DFT results

compound, symmetry, method, remark, highest polar LO phonon frequency [cm⁻¹], observed
orthorhombic MgHg2Se3, "Imm2, #44", r2SCAN and r2SCAN+rVV10, -, 300, -
SnGeS2, Pmc21, r2SCAN and r2SCAN+rVV10, -, 323, -
CuMg14ZnO16, P4/mmm, r2SCAN and HSE06, -, 704, -
Ruddlesden–Popper NaNdTiO4, "P4/nmm, #129", DFT-r2SCAN, -, 913, -
trigonal As2Se3, "P-3m1, #164", r2SCAN and r2SCAN+rVV10, -, 240, -
monoclinic Sm2(CN2)3, "C2/m, #12", DFT-r2SCAN, -, 2249, -
triclinic YBi2MnO6, "P1, #1", r2SCAN+U and HSE06, -, 676, -
trigonal Nb3Cl8, "P-3m1, #164", r2SCAN+rVV10 and HSE06, -, 401, -
CrNbF6, P-1, r2SCAN+U and HSE06, -, 684, -
MgMnTi(PO4)3, Cc, PBEsol+U, -, 1236, -
orthorhombic SrV2O(PO4)2, "Pnma, #62", r2SCAN+U and HSE06, -, 1250, -
monoclinic Sr2VO4, "P2_1/c, #14", r2SCAN+U and HSE06, -, 836, -
monoclinic CaAuO2, "C2/m, #12", DFT-r2SCAN, -, 651, -
monoclinic Sn4Se3S, "Pm, #6", r2SCAN and r2SCAN+rVV10, -, 272, -
Rb2KInF6, I4/m, DFT-r2SCAN, has imaginary modes, 492, -
monoclinic AgBiW2O8, "C2/m, #12", DFT-r2SCAN, has imaginary modes, 936, -
cubic Pb2NdAl3O8, "Pn-3m, #224", DFT-r2SCAN, -, 936, -
24R-SiC, -, DFT-r2SCAN, -, 978, SiC (phase not stated): zone-centre LO phonon 968.9 cm⁻¹
tetragonal AgSiBO4, "I-4, #82", DFT-r2SCAN, -, 1137, -
cubic CaTeF6, "Fm-3m, #225", DFT-r2SCAN, has imaginary modes, 528, -
MgGaAlO4, P4122, DFT-r2SCAN, -, 785, -
monoclinic Ca7Mg2N6, "C2/m, #12", DFT-r2SCAN, -, 569, -
alpha-Y2Si2O7, "P-1, #2", DFT-r2SCAN, -, 1083, -
orthorhombic CaGa2S4, "Cccm, #66", DFT-r2SCAN, -, 391, -
rhombohedral Sr3GeN3, "R-3, #148", DFT-r2SCAN, -, 609, -
ZnSiN2, I-42d, DFT-r2SCAN, -, 1020, -
orthorhombic AgAlTe2, "Pmn2_1, #31", r2SCAN and r2SCAN+rVV10, -, 373, -
hexagonal MgNH, "P6/m, #175", DFT-r2SCAN, -, 3440, -
low-temperature Mg2NiH4, -, DFT-r2SCAN, -, 1813, -
orthorhombic LaMnGaO5, "Pbam, #55", r2SCAN+U and HSE06, -, 722, -
Sr2La2Cr3MoO12, C2/m, r2SCAN+U and HSE06, -, 784, -
SmSnF7, P21/c, DFT-r2SCAN, -, 647, -